{"compound": "baddeleyite (ZrO₂)", "system": "Coᵢ diffusion, path: the lowest for long-range travel within one plane, charge +3", "method": "hybrid DFT (HSE06)", "remark": "a change of spin could lower the barrier; a rival form or path lies close; the supercell may bias an open shell's anisotropy; not checked against measurements", "slope of the migration barrier with tensile biaxial strain in the (001) plane [meV/%]": 1, "slope of the migration barrier with tensile strain under uniaxial stress along [100] [meV/%]": -54}